Calculated properties

| Crystal | System | Theory | Lowest Hirshfeld spin population on one diethylamido ligand | Highest Hirshfeld spin population on one diethylamido ligand |
|---|---|---|---|---|
| gaseous SiH(NEt2)2 | name: bis(diethylamido)hydridosilicon | ωB97X-D3(BJ) | 0.10 | 0.16 |